First-principles data

tetragonal Ba2SnTiO6 (P4/mmm) | DFT-PBEsol | theoretical density 6.659 g cm⁻³ | average nearest-neighbour interatomic distance 2.166 Å | a 4.068 Å | lattice parameter c 8.098 Å | average distance from the Ba site to the atoms in its nearest-neighbour shell 2.864 Å
tetragonal AlNbO4 (aluminium niobate) (P-4m2), at 4 GPa | DFT-PBE | volume strain ε_V -2.212 %
rock-salt ytterbium monoselenide, +3% biaxial strain in the (001) plane | DFT-PBEsol (remark: doubtful) | minimum distance from Yb to its nearest neighbors 2.880 Å | longest center-to-vertex distance in the Yb coordination polyhedron 2.984 Å | (001) out-of-plane strain -0.603 %
tetragonal Ba6N2PSb (P4/mmm) | DFT-PBEsol | formation energy -0.7 eV atom⁻¹
LiLaSb2O7 (I-4m2) | DFT (LDA) (remark: doubtful: the gap is so narrow that the bands may be inverted) | electron band mass 0.24 m_0
trigonal PbGeC2 (P3m1) | DFT-PBEsol | cell volume per atom 15 A^3/atom
hexagonal Ni6Ge2P (P-62m), +2% biaxial strain in the (0001) plane, other dimensions held | DFT-PBEsol | average nearest-neighbour interatomic distance 2.310 Å | minimum distance from P to its nearest neighbors 2.234 Å | longest center-to-vertex distance in the P coordination polyhedron 2.376 Å
orthorhombic Ga3AlN2As2 (Cmm2), +0.5% biaxial strain in the (001) plane | DFT-PBEsol | N(E) within ~0.2 eV of E_F 0.126 states/eV per atom | strain energy 0.247 meV atom⁻¹ | average in-plane stress (tensile positive) 0.662 GPa
tetragonal SrCaTiSnO6 (I-4), -1% biaxial strain in the (100) plane | DFT-PBE (remark: doubtful) | directionally averaged hole effective mass (harmonic mean) 2.039 m_0
monoclinic LiNbO3 (LN) (C2/m) | HSE06@PBE | theoretical min. direct gap 5.743 eV [lab value: LiNbO3 (R3c): smallest direct gap 3.8 eV (single crystal, optical absorption)]
monoclinic Hf2TaNbN4 (P2/m), at 8 GPa | MS2 | N(E) within ~0.2 eV of E_F 0.323 states/eV per atom
tetragonal BaPbRu2O6 (I-42m) | MACE-MPA-0 (machine-learned potential) (remark: without LO-TO splitting) | top zone-centre optical mode 539 cm^-1
trigonal V2WMoTe8 (P3m1), +0.5% biaxial strain in the (0001) plane | rev-vdW-DF2 | a 3.576 Å | lattice parameter c 27.51 Å | theoretical density 7.643 g cm⁻³ | average nearest-neighbour interatomic distance 2.721 Å | minimum distance from W to its nearest neighbors 2.743 Å | longest center-to-vertex distance in the W coordination polyhedron 2.744 Å
trigonal La3ScO6 (P3m1) | PBE0 | theoretical min. direct gap 5.864 eV
trigonal Pb2Zn2S3Se (P3m1) | DFT (LDA) | electron band mass 0.67 m_0
rhombohedral ordered FeGe0.25Si0.75 (R3), -2% biaxial strain in the (0001) plane | DFT-PBEsol | (0001) out-of-plane strain 1.340 %
Zn2HfSnO6 (R3), +0.5% uniaxial strain along [11-20] | HSE06@PBE | theoretical band-gap energy 4.5 eV
rhombohedral Sb2Te3 (antimony tritelluride) (R-3m), -4.5% biaxial strain in the (0001) plane | MACE-MPA-0+D3(BJ) (machine-learned potential) | minimum optical phonon frequency ω_min at the Γ point (imaginary modes negative) 54.73 cm^-1
trigonal WMoS2Se2 (P3m1) | PBE+D3(BJ) (remark: without LO-TO splitting) | top zone-centre optical mode 437 cm^-1
TiHf2NbO8 (Cmm2) | DFT (r2SCAN) (remark: doubtful: it includes the strain energy of another functional's geometry) | formation energy -3.4 eV atom⁻¹
trigonal GaAlNP (P3m1), -2.4% uniaxial strain along [11-20] | PET-OMat-S (machine-learned potential) (remark: without LO-TO splitting) | top zone-centre optical mode 642 cm^-1
KLiTe2 (P63/mmc) | DFT-PBEsol | formation energy -0.7 eV atom⁻¹
MgTi11Si8 (P4/m), +1.6% biaxial strain in the (001) plane | DFT-PBE | a 6.816 Å | lattice parameter c 6.748 Å | theoretical density 4.108 g cm⁻³ | average nearest-neighbour interatomic distance 2.533 Å | minimum distance from Si to its nearest neighbors 2.398 Å | longest center-to-vertex distance in the Si coordination polyhedron 2.736 Å
RbTlF4 (P4/mbm) | DFT (LDA) | cell volume per atom 18 A^3/atom